Simulation summary

| crystal | space group | functional | result |
|---|---|---|---|
| PtZr6As2 | P-62m, no. 189 | DFT (r2SCAN) | imaginary part of the interband dielectric function at 0.5 eV 67; imaginary part of the interband dielectric function at 0.75 eV 41; imaginary part of the interband dielectric function at 1 eV 32; imaginary part of the interband dielectric function at 1.25 eV 33; imaginary part of the interband dielectric function at 1.5 eV 35; imaginary part of the interband dielectric function at 2 eV 21 |
| In2Nb3ZrC2 | P3m1, no. 156 | DFT (r2SCAN) | imaginary part of the interband dielectric function at 3 eV 18; imaginary part of the interband dielectric function at 5 eV 14 |
| RuV3 | Cmcm, no. 63 | DFT (r2SCAN) | imaginary part of the interband dielectric function at 0.5 eV 91; imaginary part of the interband dielectric function at 0.75 eV 68; imaginary part of the interband dielectric function at 1 eV 54; imaginary part of the interband dielectric function at 1.25 eV 48; imaginary part of the interband dielectric function at 1.5 eV 42; imaginary part of the interband dielectric function at 2 eV 35 |
| Ni12Nd2P7 | P-6, no. 174 | DFT (r2SCAN) | imaginary part of the interband dielectric function at 3 eV 10; imaginary part of the interband dielectric function at 5 eV 7.6 |